Simulation summary

IrAsO4 [P2_1/c, monoclinic] / r2SCAN+rVV10 / net magnetic moment μ: 0.00 μB per atom
MgAl2Se4 [Fd-3m, cubic] / r²SCAN / net magnetic moment μ: 0.00 μB per atom
KNbTe2 [R-3m, rhombohedral], (10-17) surface plane / r²SCAN / E_vac − E_VBM: 3.23 eV
Ta3N4 [P2_1/m, monoclinic] / r²SCAN / net magnetic moment μ: 0.00 μB per atom
LaMoN3 [Pna2_1, orthorhombic], (010) surface plane / r²SCAN / surface energy γ: 1.27 J m⁻²
ScCoNi3As4 [P21/m] / r2SCAN+rVV10 / density ρ: 7.35 g/cm3 / decomposition energy (negative if stable): 117 meV/atom / cohesion energy: 4.49 eV per atom / density of states at the Fermi energy: 0.46 per eV per atom
C10H8 [P2_1/c, monoclinic] / diffusion Monte Carlo on cohesion (with LDA's fixed nodes) / atomisation energy per atom calculated with diffusion QMC: 5.30 eV per atom
TiW2O6 [Fdd2] / r2SCAN+U / net magnetic moment μ: 0.44 μB per atom